Calculated properties

## RbNa2BN2 in I4/mmm
r2SCAN results
calculated smallest direct gap: 3.04 eV

## orthorhombic HgKSe2Tl in Pccm, No. 49
r²SCAN+rVV10 results
nearest-neighbour Hg–Se distance: 2.44 Å
nearest-neighbour K–Se distance: 3.26 Å
nearest-neighbour Tl–Se distance: 3.26 Å